Simulation summary

Cu2 Ge1 Te3 (space group #44), uniaxial [001] strain of -1.5% by r2SCAN+SOC => volume 26.8 Å³ per atom
Cd2 Po1 S1 (space group #122) by HSE => volume 31.3 Å³ per atom
Nb2Au (space group I4/mcm) by PET-OMat-S (machine-learned potential) => volume 18.6 Å³ per atom
Ca2 Ge1 Se4 Sn1 (space group #10), -0.75% (001) biaxial strain by GGA-PBEsol => volume 24.9 Å³ per atom